Simulation summary

| Formula | Case | Functional | Remark | Minimum E_seg with respect to an equivalent bulk RuAl site (negative if bound) [eV] |
|---|---|---|---|---|
| interstitial H at the Σ3 (111)[1-10] symmetric tilt grain boundary in CsCl-type RuAl | 1.62 solute atoms per nm² | PBEsol | not checked against measurements | -0.06 |